DFT results

Task: estimate the DFT-HSE06 result for oxygen vacancy near the a-HfO$_{2}$/a-InGa$_{3}$Zn$_{2}$O$_{8}$ interface (0.1 Å into the amorphous HfO2 from interface 2, at a site bonded to 2 Hf + 1 In + 1 Zn) (remark: one site in one model).
Answer: total spin moment in charge state 0 0.00 μB and shortest distance between neighbouring atoms across the vacancy, Zn-In, charge state 0 2.63 angstrom

Q: What does transition-state theory on rev-vdW-DF2//r2SCAN+rVV10 give for MoO2Cl2 adsorbed on Si(100)-(2×1), with one OH and one H on each dimer, and every OH on the same side of the row (1.18 nm² cell) (remark: not checked against measurements)?
A: The Arrhenius parameter E$_{a}$ of molecular desorption at 250 °C is 0.72 eV, the log10 of the first-order rate constant for molecular desorption in s⁻¹ at 150 °C is 9.5, the log10 of the first-order rate constant for molecular desorption in s⁻¹ at 250 °C is 11.1, the log10 of the first-order rate constant for molecular desorption in s⁻¹ at 350 °C is 12.2 and the log10 of the first-order rate constant for molecular desorption in s⁻¹ at 450 °C is 13.0.